Computed values

According to r2SCAN, Hf2N2S in Immm, orthorhombic (at T = 300 K) has a κ-weighted median phonon group velocity for transport along the least conductive direction of 2.0 km/s and a median lifetime of phonons carrying heat along the worst-conducting direction of 55 ps.

According to r2SCAN+rVV10, F12GeTe2 in Pnnm, orthorhombic has a F a-axis RMS displacement at 298 K of 0.170 Å, a r.m.s. amplitude of vibration of fluorine parallel to the b axis at 298 K of 0.167 Å and an rms displacement of F along c at 298 K of 0.170 Å.

According to r2SCAN+rVV10, As4Sn3 in P-43m, cubic (at T = 600 K) has a frequency ω at which the normalized cumulative κL reaches 50% of 41 cm⁻¹ and a frequency ω at which the normalized cumulative κL reaches 90% of 83 cm⁻¹.

At the r2SCAN+U level, Ni(VO)2(PO4)2 in P21/c (at 300 K) shows a lattice contribution to the thermal conductivity parallel to a of 5.8 W m-1 K-1, a κph ∥ b of 5.7 W m-1 K-1 and a LTC along the c-axis of 4.2 W m-1 K-1.